Computed values

We ran HSE06+D3(BJ) on Hg4SSe3 in Cm (remark: doubtful: the cells may differ in a second way, such as a distortion that only some of them made, so their differences needn't come from the stated change) and found that its reflectance R at λ = 589 nm is 25.77 %.